Computed values

We ran BEEF-vdW on ZnLiCu2La4Si4 (space group #44) (remark: doubtful: the cell and its end members may not have kept one structure) and found that its ΔH_mix relative to La2CuZnSi2 (P-6m2) and La2CuLiSi2 (P-6m2) is -1.573 meV atom⁻¹.